First-principles data

bare Si0.5Ge0.5(100), with buckled dimers (p(2×2)), reacted Si2Cl6 (split into Cl5Si2 (on Ge) and Cl (on Si)), coverage 0.82 per nm² by r²SCAN on r²SCAN+rVV10 geometries (remark: one random arrangement of the alloy; other products may be lower) → vacuum level (VL) shift due to the adsorbate, referenced to the adsorbate-free surface -0.05 eV
α-cristobalite SiO2(101) with 4.9 single silanols per nm², adsorbed product of the step Ni(CO)4 → Ni(CO)3* + CO, coverage 0.61 per nm² by r²SCAN on r²SCAN+rVV10 geometries (remark: the product may have lower forms) → vacuum level (VL) shift due to the adsorbate, referenced to the adsorbate-free surface 0.06 eV